Simulation summary

crystal & system & theory & remark & result \\
\hline
low-density a-InGaZnO4 (ρ = 5.24 g/cm³) & O atom (bonded to 2 In and 2 Ga at 1.86 to 2.42 Å), non-defective cell, melt-quench realization 2 & LAK on r2SCAN geometries & such values missed their lab check; a learned potential made the glass; the sign means little, as η is near 1 & ¹⁷O NMR quadrupolar coupling parameter C_Q -2.52 MHz \\
α-cristobalite SiO2(101) with 4.9 NH2 per nm² & band of the antisymmetric Si-C stretch of CH3 bonded to Si (mixed with the rock of CH3 bonded to Si; motion of the slab's own bonds; the lower in wavenumber of 2 such; one mode per cell) at the reacting site after the step N-H* + SiMe3(NMe2) → N-SiMe3* + HNMe2, 1.6 nm² cell & r2SCAN+rVV10 & not checked against measurements; one of several forms of this termination; the product may have lower forms; less sure, as it couples to atoms that were held & IR band intensity per simulation cell (electric field along the surface normal) 0.5 km/mol \\